Simulation summary

Task: estimate the rev-vdW-DF2//r2SCAN+rVV10 result for the etch step F2(g) → 2 F (near the surface, with no covalent bond to it), with none of the surface's bonds parted, where F isn't free, but shares its unpaired electron with O, 2.0 Å away (the first reaction of F2 near the Si-O back bond of (*O)SiF3; once the site has reacted with 2 HF) on α-cristobalite SiO2(101) with 4.9 F atoms per nm² (1.63 nm² surface cell) (remark: r2SCAN+rVV10 missed its lab check on barriers; a spin crossing wasn't calculated; another bond may react more easily; its electronic state is in doubt).
Answer: activation energy from the adsorbed state 1.10 eV, TS energy relative to separated reactants 1.00 eV, E_a,rev 0.13 eV and overall barrier (largest rise from any state to a later one) 1.10 eV

Task: estimate the ωB97M-V//r2SCAN+rVV10 result for the reaction GeH4(g) + Cl* → H* + GeH3Cl(g) (exchange with a surface group; the two bonds swap partners) at a surface Si atom on chlorine-covered silicon (001)-2×1 surface with a single subsurface carbon atom immediately under the reacting site (2.36 nm² surface cell) (remark: not checked against measurements).
Answer: activation energy from the adsorbed state 1.62 eV, transition state energy with respect to the isolated reactants 1.44 eV, activation energy of the reverse reaction starting from the adsorbed products 1.49 eV and overall reaction barrier, maximum energy rise from any state to a subsequent state, including product desorption 1.62 eV

Task: estimate the optB88-vdW//r2SCAN+rVV10 result for the reaction AlMe2(OiPr) → AlMe(OiPr)* + Me* (AlMe2(OiPr) = isopropoxodimethylaluminium) on OH-covered Cu2O(100) (5.6 bridging OH per nm²), a model for native Cu oxide (1.43 nm² supercell) (remark: r2SCAN+rVV10 missed its lab check on barriers; includes a rearrangement of the surface).
Answer: activation barrier from the adsorbed state 1.15 eV

Task: estimate the r2SCAN+rVV10 result for the etch step ClF3(g) → ClF (near the surface, with no covalent bond to it) + F (on 1 Hf) + F (on 1 O) (ClF3 breaking its Cl-F bond) on clean amorphous HfO2 surface (1.19 nm² surface cell) (remark: not checked against measurements; no saddle was found; one patch of a glass that a learned potential made).
Answer: E_TS − E_IS 0.00 eV